First-principles data

| crystal | symmetry | theory | energy of mixing from InBi and InSb in the P4/nmm structure [meV/atom] |
|---|---|---|---|
| BiIn4Sb3 | I4mm | MACE-MPA-0 (machine-learned potential) | 0.076 |
| Bi3In4Sb | I4mm | MACE-MPA-0 (machine-learned potential) | 0.252 |